Computed values

When As2OS2 (P1) is calculated with HSE06 hybrid DFT, the calculated VBM–CBM gap is 1.81 eV.